Crystal  Space group  Case  Functional  Remark  V/N [Å^3/atom]
Mg1 O2 Zn1  #26  -  GGA-PBEsol  -  11.9
Cs1 Hg4 K3 Sb4  #10  -  PET-MAD-S 1.6+D3(BJ) (machine-learned potential)  -  34.7
Co1 Fe2 Mn1 Ni2 Pd2  #47  SL with (m, n) = (2, 2)  GGA-PBEsol  -  12.0
CoPt  P4/mmm  3 + 3 superlattice  EAM (force field)  doubtful: it relaxed to a cell whose proportions differ from the given one's by over 8%  12.8
Ti2Pt2GeSi  P-4m2  -  GGA-PBE  -  17.5
Al1 B1 N2  #156  -  GGA-PBEsol  -  8.2
Ru4CuNi  P-3m1  1 + 1 superlattice  GGA-PBEsol  -  12.8
AlGaN2  Pmc21  3 + 3 superlattice  PET-OMAD-S (machine-learned potential)  -  10.9